{"formula": "V5Mo4Re", "sg": "P4/mmm", "xc": "r2SCAN", "nearest neighbours (V–Re) [Å]": 2.63, "nearest neighbours (V–Mo) [Å]": 2.64}
{"formula": "Mg₂₃RhY₆", "sg": "Fm3̄m", "xc": "r2SCAN", "nearest neighbours (Y–Rh) [Å]": 2.77, "nearest neighbours (Mg–Mg) [Å]": 2.92}
{"formula": "Ac₄CaS₇", "sg": "Cm", "xc": "r2SCAN+rVV10", "nearest neighbours (Ca–S) [Å]": 2.78, "nearest neighbours (Ac–S) [Å]": 2.90}
{"formula": "Br₆KNaTi", "sg": "P312", "xc": "r2SCAN+rVV10", "nearest neighbours (Ti–Br) [Å]": 2.52, "nearest neighbours (Na–Br) [Å]": 2.89, "nearest neighbours (K–Br) [Å]": 3.22}